Simulation summary

When CdCr2Se4 (Fd-3m) is measured, the saturation magnetisation is 0.448 T (spinel, 4.2 K). At the r2SCAN+SOC level, spinel CdCr2Se4 shows a spin contribution to the magnetization of 0.44 T.

At the r2SCAN level, intermetallic LuCu4Al8 (space group I4/mmm) shows a shortest Cu–Al distance of 2.53 Å, a nearest-neighbour spacing d(Cu–Cu) of 2.53 Å, a nearest-neighbour spacing d(Al–Al) of 2.66 Å and a shortest Lu–Al distance of 3.03 Å.